Computed values

thermal ALD of HfSi on Si-terminated HfSi(210) (axes b < c < a) from Hf(N(CH3)2)3Cp, then SiH2Cl2, doses: 10 Pa for 2 s then 100 Pa for 10 s, with 5 s purges by a mean-field microkinetic model on RPBE//rev-vdW-DF2 (worse than guessing on published processes) (remark: this model missed its lab check; the model has no sink for the precursor's carbon, so any that stays limits growth; no growth of HfSi; that may be false, as this functional puts deposition too far uphill) -> net growth per cycle (GPC) of Hf at 400 °C 0.00 atoms/nm², net growth per cycle (GPC) of Si at 400 °C 0.00 atoms/nm²